formula  space group  case  functional  remark  result
α-cristobalite SiO2(101) with 4.9 single silanols per nm²  -  band of the O-H stretch of hydrogen-bonded OH bonded to Si (one mode per cell) at the reacting site before the step O-MoCl3(OH)* + H2O → O-MoCl2(OH)2* + HCl (earlier: MoCl5 binds at O-H and loses Cl as HCl, then H2O replaces the grafted group's Cl with OH, releasing HCl), 1.6 nm² cell  PBEsol  -  mean length of the bonds involved in the stretch 0.988 Å
orthorhombic MgZnO2  Pmc21, #26  W-on-Zn substitution, an ordered alloy  DD-RSH-CAM  spin-orbit coupling matters here, and is left out; less sure for a partly filled d or f shell; the host's gap may be too wide  (4+/3+) transition level above the valence band 2.21 eV; (4+/3+) transition level below the conduction band 3.53 eV; (3+/2+) triple donor level above the valence band 3.08 eV; (3+/2+) triple donor level below the conduction band 2.66 eV; (2+/+) double donor level above the valence band 5.16 eV; (2+/+) double donor level below the conduction band 0.58 eV
gas-phase reaction of V(N(CH3)2)4 with SiH4 to form V(N(CH3)2)3(SiH3) and HN(CH3)2  -  -  transition-state theory with Eckart tunneling on PW6B95-D3(BJ)//ωB97X-D3(BJ)  not checked against measurements  log10 of the high-pressure-limit rate constant (cm³ molecule⁻¹ s⁻¹) at 100 °C -31.0; log10 of the high-pressure-limit rate constant (cm³ molecule⁻¹ s⁻¹) at 200 °C -26.9; log10 of the high-pressure-limit rate constant (cm³ molecule⁻¹ s⁻¹) at 300 °C -24.2; log10 of the high-pressure-limit rate constant (cm³ molecule⁻¹ s⁻¹) at 400 °C -22.3
beta-trisilicon tetranitride  -  B–C complex (B_Si–C_Si), net spin 2 μB at charge +1 and 1 μB at charge 0, in a metastable form at charge +1  HISS  such values missed their lab check  lattice relaxation energy in charge state +1, starting from the relaxed structure of charge state 0 1.02 eV; Huang–Rhys factor S for relaxation in charge state +1 from the geometry of charge state 0 15; ħω_eff, charge state q = +1, along the +1/0 configuration coordinate 59 meV; lattice relaxation energy in charge state 0, starting from the relaxed structure of charge state +1 1.21 eV; Huang–Rhys factor S for relaxation in charge state 0 from the geometry of charge state +1 16; ħω_eff, charge state q = 0, along the +1/0 configuration coordinate 70 meV
thermally activated (plasma-free) ALD of RuAl on RuAl(110) exposing both Al and Ru, half-cycles in the order Ru(CO)5, AlH(CH3)2  -  doses: 10 Pa for 2 s then 100 Pa for 10 s, with 5 s purges  a mean-field microkinetic model on r²SCAN+rVV10//rev-vdW-DF2 (worse than guessing on published processes)  this model missed its lab check; growth from the precursor alone may be false; the model has no sink for the precursor's carbon, so any that stays limits growth; saturation is unsure, as dense layers rebuild the surface; the slab's lower magnetic state isn't used; no growth of RuAl, with solid C favoured; that may be false, as this functional puts deposition too far uphill  net growth per cycle (GPC) of Al at 100 °C 0.00 atoms/nm²; net growth per cycle (GPC) of Ru at 100 °C 0.00 atoms/nm²; net growth per cycle (GPC) of Al at 400 °C 0.00 atoms/nm²; net growth per cycle (GPC) of Ru at 400 °C 0.00 atoms/nm²
the gas-phase dissociative electron attachment e⁻ + SeH(NEt2) → Se(NEt2) + H⁻  -  -  ωB97M-V//ωB97X-D3(BJ)  not checked against measurements  thermodynamic threshold energy at 0 K 1.93 eV
amorphous gallium zinc oxide with an atomic Ga:Zn ratio of 1:5  -  O atom (bonded to 2 Ga and 2 Zn at 1.82 to 2.50 Å), defect-free, quenched sample 7  LAK on r²SCAN geometries  such values missed their lab check; a learned potential made the glass; the sign means little, as η is near 1  C_Q (e²qQ/h) of ¹⁷O 3.20 MHz
(-111) surface of β-ZrF4  -  ligand transfer F* + SiBr4 → Br* + SiFBr3, which hands Br to a top Zr atom (originally bonded to 6 F), 1.80 nm² cell  transition-state theory on RPBE//r²SCAN+rVV10  r2SCAN+rVV10 missed its lab check on barriers  base-10 logarithm of the forward rate per unoccupied site in s⁻¹, from the gas at 1 Torr, 150 °C -18.0; base-10 logarithm of the forward rate per unoccupied site in s⁻¹, from the gas at 1 Torr, 250 °C -14.6; base-10 logarithm of the forward rate per unoccupied site in s⁻¹, from the gas at 1 Torr, 350 °C -12.3
palladium impurity at the CSL Σ3 (112)[1-10] symmetric tilt boundary in face-centred cubic rhodium  -  most stable site, one solute atom per 0.71 nm²  r²SCAN  -  distance from the Pd solute to the nearest Rh atom 2.67 Å; Bader charge of the palladium solute -0.07 e; Pd solute Voronoi volume 15.2 Å^3
4H-carborundum  -  Ga–Sc complex (Ga_Si–Sc_Si), 4H polytype, charge -1, spin 1/2, on the hexagonal site of Si and the quasi-cubic site of Si, about Cs symmetry, nucleus: Sc with 4 C at 2.10 to 2.17 Å, part of the defect, 2.12 Å from the atom with the most spin  r²SCAN on HSE06 geometries  -  ∫(ρ↑ − ρ↓) dV over the atom's Voronoi cell 0.105 electrons
amorphous phase of InGaZnO4 (3 K/ps quench)  -  In atom (bonded to 5 O; 3.94 Å from the defect) at an O vacancy with one H 2.1 Å away (charge -1; as H on metal; the missing O was bonded to 2 In, 1 Ga and 1 Zn; the metals nearest to the vacant site are In at 1.3 Å, In at 2.1 Å, Ga at 2.3 Å, Zn at 2.7 Å and Ga at 3.4 Å)  r²SCAN  such values missed their lab check, which had only other elements; a learned potential made the glass; metals trap two of the electrons, and in HSE06 such forms are almost never as stable as charge +1  ¹¹⁵In NQCC (C_Q) 168 MHz; electric field gradient asymmetry parameter 0.80
fragmentation of surface-bound CH2C(CH2)NC(CH2)N into CH2C(CH2)N and CH2CN adsorbates on NiSi(010) (Ni and Si in the terminating layer, unit cell edges b < a < c)  -  -  RPBE//rev-vdW-DF2  the surface itself rearranges; the barrier may be too low, as DFT didn't follow the whole path  Ea from the adsorbed reactant 0.77 eV
ZnO (P63mc) with Cd on 1.39% of the Zn sites (5.9×10²⁰ cm⁻³)  -  periodic array of neutral dopants, at the undoped r2SCAN lattice, no spin-orbit coupling  r²SCAN  the same calculation in HSE06 missed its lab check  calculated energy gap change due to doping, between the band edges of host character -0.023 eV
TiN(111) terminated by a full NH layer at the next N lattice sites  -  reaction N-Ti(NEtMe)3* + NH3 → N-Ti(NH2)(NEtMe)2* + HNEtMe (co-reactant's ligand exchange; following N-H* + Ti(NEtMe)4 → N-Ti(NEtMe)3* + HNEtMe; the grafted Ti is bonded to one N of the surface), 0.93 nm² cell  rev-vdW-DF2//r²SCAN+rVV10  r2SCAN+rVV10 missed its lab check on barriers; a lower path may exist  ΔE‡ (from the adsorbed state) 1.81 eV; ETS − E(separated reactants) 1.49 eV; barrier for the back reaction out of an intermediate 2.36 eV; overall activation energy, largest rise from any state to a later one, with desorption included 1.81 eV
cubic IrAl  Pm-3m, #221  randomly distributed substitutional Mg on Al sites, 6.1 per 100 lattice sites, or 12% of the Al sites  PBEsol  -  typical nearest-neighbour Mg–Mg separation 3.39 Å; typical shortest Mg–Al distance for each Mg atom 2.97 Å; typical shortest Mg–Ir distance for each Mg atom 2.61 Å; typical nearest-neighbour Al–Al separation 2.99 Å; typical shortest Al–Ir distance for each Al atom 2.56 Å; typical nearest-neighbour Ir–Ir separation 2.96 Å
bulk NiCl2  R-3m  etch reaction NiCl2(s) + 2 Hacnac(g) → Ni(acnac)2(g) + 2 HCl(g) (acnac = 4-iminopent-2-en-2-olate)  ωB97M-V//r²SCAN+rVV10  only r2SCAN+rVV10 has a lab check's verdict  ΔE_overall per atom removed 1.87 eV
bilayer of ZrSSe (Se-Zr-S from the bottom) on GaSe in AbbA AbC stacking  -  sites lettered from the bottom, anions in capitals, strained to a common lattice  rev-vdW-DF2  not checked against measurements; sensitive to the choice of valence shells  total-energy difference E_tot − E_tot(AbbA BcA) 75.34 meV per unit cell; perpendicular distance between facing atomic planes of neighbouring layers 3.718 Å
amorphous multicomponent oxide with In, Ga and Zn cations in a mole ratio of 1:3:2  -  Ga atom (bonded to 5 O; to 4 O without the defect; 3.90 Å from the defect) at an O vacancy holding one H (charge +1; as H on metal; the missing O was bonded to 2 Ga and 1 Zn; nearest metals Ga at 1.8 Å, Zn at 2.0 Å, Ga at 2.8 Å, Zn at 3.3 Å and Ga at 3.5 Å)  LAK on r²SCAN geometries  such values missed their lab check; a learned potential made the glass; includes a lasting rearrangement of the glass  NQCC C_Q for Ga-71 -13.3 MHz
tetragonal copper dialuminide  I4/mcm, #140  suspended (110)-oriented film, 0.99 nm in thickness,, 9 atomic layers, both faces Al-terminated and cut 1.35 Å above the next Al layer, with 4.9 Cl atoms/nm² adsorbed in an ordered layer on the top face, 300 K, current along [001]  r²SCAN  not checked against measurements  conductance per unit width in the ballistic limit 7.16 G₀/nm; ballistic conductance per unit cross-sectional area 0.561 ×10¹⁵ S/m²; ballistic conductance per area normalized to the bulk value 0.503; conductivity ratio σ/σ_bulk assuming equal, constant relaxation times 0.306; ballistic conductance ratio G/G_clean (same crystallographic direction) 0.615
amorphous Ga-Zn oxide (Ga:Zn = 5:1)  -  Ga atom (bonded to 4 O at 1.81 to 1.85 Å) (the 3rd highest in coupling of 3 such), defect-free, quenched sample 6  LAK on r²SCAN geometries  such values missed their lab check; a learned potential made the glass  NQCC C_Q for Ga-71 -13.9 MHz
α-Al2O3  R-3c  Zn on Al's site next to a vacancy of O, charge 0, spin 1/2, about C1 symmetry, nucleus: O with 3 Al at 1.80 to 1.94 Å and 1 Zn at 2.17 Å, 2.17 Å from the atom with the most spin  r²SCAN on HSE06 geometries  -  ∫(ρ↑ − ρ↓) dV over the atom's Voronoi cell 0.033 electrons
Si(100)-2×1 surface with one OH and one H per dimer and all OH groups aligned on one side of the row  -  reaction O-H* + AlMe2(OiPr) → O-AlMe(OiPr)* + CH4 (first ligand exchange), 1.18 nm² cell  r²SCAN+rVV10  its k-points omit Γ, so the gap may be too wide  highest occupied level of the slab relative to the vacuum level before the reaction -4.94 eV; pre-reaction slab LUMO (vs. vacuum) -3.39 eV; energy of the slab's highest occupied state with respect to vacuum after reaction and desorption of any gaseous byproduct -4.60 eV
SiO2 on Ge(001)  -  Ge atom (bonded to 1 P at 2.40 Å and 3 Ge at 2.45 to 2.48 Å; bonded to the added P; 2.0 Å into the Ge from the interface) at a Ge dangling bond (backed by two Ge and one O) with P in place of the Ge (charge 0; 0.6 Å into the Ge from the interface) in a stack  r²SCAN ΔSCF on HSE06 geometries  atoms' shifts narrowly missed their lab check; one small model of the interface  Ge 2p CLS vs. the same atom with the defect absent 0.09 eV
GaN(10-10):NH2,H (one NH2 per top Ga, one H per top N) with 4.1 NH2 nm⁻² → Br  -  reaction NH2(surface) + 1/2 Br2(g) → Br(surface) + 1/2 N2(g) + H2(g), 0.99 nm² cell  HSE06//r²SCAN+rVV10  not checked against measurements  avg. reaction energy, zero to current coverage -0.48 eV